A surface Hf atom (bonded to 5 O, and to O of the adsorbate; 2.4 Å below the adsorbate-free surface's top heavy atom) beside intact adsorbed CF3COOH on amorphous HfO2 with 6.7 OH per nm² (coverage 0.84 per nm²) was studied in PBEsol ΔSCF on r²SCAN+rVV10 geometries (remark: its lab check passed, but had no case like this; one small patch, and a learned potential made the glass; at best metastable, as a reacted form is lower; a bond of the surface opens; less sure for a transition metal in a compound), where its Hf 4f7/2 relative binding energy (substrate line set to zero) equals 0.27 eV.